Formula	Space group	Theory	Remark	Magnetic moment [μ_B/atom]
Al2OsSi2W	P4/mmm	r2SCAN meta-GGA	-	0.00
Ge2OsTa2W	C2	r2SCAN meta-GGA	-	0.00
F4O2Te2	P2_1/c	r2SCAN+rVV10	-	0.00
Na2AuSb	Cmcm	DFT (PBE)	-	0.00
Ba2I6Sr	P-62m	vdW-DF-cx	-	0.00
H4VZr	P4/mmm	r2SCAN meta-GGA	-	0.32
Fe2Ir	P-3m1	r2SCAN meta-GGA	-	2.33
manganese dioxide	P-31m	r2SCAN meta-GGA	-	0.00
Li3RhIn2	Cmmm	r2SCAN meta-GGA	-	0.00
EuH3Pt	Pm-3m	r2SCAN meta-GGA	the magnetic order is undecided	1.39
FeMn2Pd3Sb3	Imm2	r2SCAN meta-GGA	-	1.44
CaThAs2S2	Pm	DFT (PBE)	-	0.00